DFT results

crystal & case & method & remark & transition-state destabilisation relative to the clean surface, both energies referenced to the gas (positive = less stable) [eV] \\
\hline
the reaction Ru(Me-amd)2(CO)2* → Ru(CH3NC(CH3)NCH2)(Me-amd)(CO)2* + H* on Ru(10-15) precovered with 1.8 Me-amd per nm² & 1.69 nm² cell, Me-amd: N,N'-dimethylacetamidinate & optB88-vdW//rev-vdW-DF2 & the same calculation in rev-vdW-DF2 missed its lab check on clean surfaces' barriers; it binds differently on the clean surface & 1.40 \\
bond cleavage in SiH4* to yield SiH3* and H* on Mo(321) with an acetylacetonate adlayer of 1.8 ligands nm⁻² & 1.67 nm² cell, acac: acetylacetonate & RPBE//rev-vdW-DF2 & the layer has a lower arrangement that the search missed; the clean surface's value is doubtful; the clean surface's cell may differ in width & 0.89 \\
the reaction Rh(CH2CHCHCH2)(Cp)* → Rh(CH2CHCHCH)(Cp)* + H* on Rh(111) precovered with 1.9 (Cp) per nm² & 1.57 nm² cell & RPBE//rev-vdW-DF2 & it binds differently on the clean surface & 1.80 \\
reaction Ir(C2H4)2(acac)* → Ir(C2H4)(acac)* + C2H4* on Ir(111) precovered with 5.0 C2H5 per nm² & 1.61 nm² cell, acac: acetylacetonate & r2SCAN+rVV10//rev-vdW-DF2 & the same calculation in rev-vdW-DF2 missed its lab check on clean surfaces' barriers; DFT didn't follow the whole path; it binds differently on the clean surface; the clean surface's value is doubtful & 3.55 \\